Computed values

| formula | symmetry | case | method | remark | result |
|---|---|---|---|---|---|
| Ti6NbN7 | R-3m | C substituting for N (site 1 of 4), 4.76% C | vdW-DF-cx | - | density of states within about 0.4 eV of the Fermi level 0.420 states/eV per atom |
| Si2CGe | Cm | neutral Ge vacancy (site 2 of 3), 36-atom cell | GGA-PBE | - | density of states within about 0.4 eV of the Fermi level 0.167 states/eV per atom |
| NbHfGe<sub>4</sub> | F222 | - | LDA | - | density of states within about 0.4 eV of the Fermi level 0.324 states/eV per atom |
| ordered ZrAs<sub>1.5</sub>P<sub>0.5</sub> | Pm | V<sub>As</sub><sup>0</sup> center (site 5 of 6), 24-atom host supercell | r²SCAN | - | density of states within about 0.4 eV of the Fermi level 0.285 states/eV per atom |
| In<sub>4</sub>Cu<sub>2</sub>Ag<sub>2</sub>Pd<sub>5</sub>Ni<sub>3</sub> | Cm | - | GGA-PBEsol | - | density of states within about 0.4 eV of the Fermi level 0.484 states/eV per atom; energy of mixing from Ni4AgCuIn2 and Pd4AgCuIn2 in the Pm structure 11.79 meV/atom |
| Zr2Ni | I4/mcm | Cu substituting for Ni, under +1.2% of biaxial strain in the (001) plane, 12.5% Cu | LDA | - | density of states within about 0.4 eV of the Fermi level 1.065 states/eV per atom |
| Zr3NbN4 | I4/mmm | - | GGA-PBE | - | density of states within about 0.4 eV of the Fermi level 0.410 states/eV per atom |
| NbHf<sub>2</sub>TiO<sub>8</sub> | C2/m | F<sub>O</sub> center (next to 2 Hf and 1 Nb), 12.5% F doping | GGA-PBEsol | doubtful: the average over energy may be far from the value at the Fermi level itself, and can even change the other way | density of states within about 0.4 eV of the Fermi level 0.357 states/eV per atom |
| zinc-blende GaBi | F-43m | - | GGA-PBE | - | density of states within about 0.4 eV of the Fermi level 0.093 states/eV per atom |
| PbNbS<sub>2</sub> | P6<sub>3</sub>/mmc | Te<sub>S</sub> center, substituted fraction x = 1/16 | r²SCAN | - | density of states within about 0.4 eV of the Fermi level 0.324 states/eV per atom |
| CoAgAs4 | R-3m | Ge substituting for As (10-fold site), 25% Ge | GGA-PBEsol | - | density of states within about 0.4 eV of the Fermi level 0.489 states/eV per atom |
| Rh<sub>3</sub>Hf | Pm-3m | - | r2SCAN+SOC | - | density of states within about 0.4 eV of the Fermi level 0.851 states/eV per atom |
| ordered Mo<sub>0.25</sub>W<sub>0.75</sub> | I4/mmm | +1% biaxial strain in the (001) plane | SCAN | - | density of states within about 0.4 eV of the Fermi level 0.460 states/eV per atom |
| IrTi<sub>3</sub>Si<sub>4</sub> | Pm | Ga<sub>Si</sub> center (site 1 of 4), 25% Ga doping | TPSS | doubtful: the average over energy may be far from the value at the Fermi level itself, and can even change the other way | density of states within about 0.4 eV of the Fermi level 0.516 states/eV per atom |
| Al<sub>2</sub>Au<sub>2</sub>Th | Cmme | Ag<sub>Au</sub> center (5-fold site), substituted fraction x = 1/12 | r2SCAN+D3(BJ) | - | density of states within about 0.4 eV of the Fermi level 0.371 states/eV per atom |
| LiInOTe | Pmm2 | Ga substituting for In, 1 in 8 | LDA | - | density of states within about 0.4 eV of the Fermi level 0.211 states/eV per atom |
| 1T-titanium diselenide | - | Bi<sub>Se</sub> center, substituted fraction x = 1/18 | LDA | - | density of states within about 0.4 eV of the Fermi level 0.453 states/eV per atom |
| Mg<sub>3</sub>SbAsP<sub>4</sub> | P-43m | - | r²SCAN | - | density of states within about 0.4 eV of the Fermi level 0.216 states/eV per atom; highest zone-centre vibration of the computed cell 331.1 cm⁻¹ |
| Ge (germanium) | - | - | GFN1-xTB (tight binding) | - | density of states within about 0.4 eV of the Fermi level 0.065 states/eV per atom |
| ZrSc<sub>2</sub>As<sub>2</sub>Se<sub>2</sub> | Pmmm | - | LDA | - | density of states within about 0.4 eV of the Fermi level 0.359 states/eV per atom |
| Co<sub>3</sub>Mn<sub>3</sub>Ge<sub>2</sub> | Amm2 | Zn<sub>Ge</sub> center (site 2 of 2), 25% Zn doping | GGA-PBE | - | density of states within about 0.4 eV of the Fermi level 1.157 states/eV per atom; spin polarisation near the Fermi level -18.16 %; net spin moment of the cell 18.92 μB; largest spin moment on one atom 2.073 μB |
| MnFe | Pm-3m | - | GGA-PBEsol | - | density of states within about 0.4 eV of the Fermi level 1.289 states/eV per atom; spin polarisation near the Fermi level 51.58 %; largest spin moment on one atom 1.713 μB |
| Al<sub>5</sub>GaAs<sub>6</sub> | C2/m | - | LDA | - | density of states within about 0.4 eV of the Fermi level 0.294 states/eV per atom |
| VTi<sub>2</sub>HfO<sub>8</sub> | Cmmm | v<sub>O</sub><sup>0</sup> center (next to 2 Ti and 1 V), 24-atom host supercell | MS2 | doubtful | density of states within about 0.4 eV of the Fermi level 0.171 states/eV per atom; spin polarisation near the Fermi level 67.86 % |
| rock-salt NbC | Fm-3m | - | GGA-PBEsol | - | density of states within about 0.4 eV of the Fermi level 0.359 states/eV per atom |
| BaSrNb2O6 | P4/mmm | neutral Sr interstitial, 30-atom cell | WC | - | density of states within about 0.4 eV of the Fermi level 0.264 states/eV per atom |
| epsilon-tantalum nitride | P-62m | V<sub>Ta</sub><sup>0</sup> center (3-fold site), 36-atom host supercell | TPSS | - | density of states within about 0.4 eV of the Fermi level 0.211 states/eV per atom |
| In<sub>4</sub>AuPt | R-3m | V<sub>Au</sub><sup>0</sup> center, 24-atom host supercell | GGA-PBEsol | - | density of states within about 0.4 eV of the Fermi level 0.407 states/eV per atom |
| CuTa<sub>2</sub>S<sub>4</sub> | P3m1 | Se<sub>S</sub> center (site 3 of 4), substituted fraction x = 1/16 | PBE+D3(BJ) | doubtful | density of states within about 0.4 eV of the Fermi level 0.343 states/eV per atom |
| cubic Laves phase yttrium dialuminide | - | - | GGA-PBEsol | - | density of states within about 0.4 eV of the Fermi level 0.526 states/eV per atom |
| Ir<sub>4</sub>CuFeSe<sub>8</sub> | F-43m | Fe<sub>Ir</sub><sup>0</sup> center, 28-atom host supercell | LDA | not the ground state | density of states within about 0.4 eV of the Fermi level 0.599 states/eV per atom; spin polarisation near the Fermi level -35.02 %; net spin moment of the cell 9.55 μB; largest spin moment on one atom 3.241 μB |
| TiHfN | Cmmm | - | WC | - | density of states within about 0.4 eV of the Fermi level 0.471 states/eV per atom |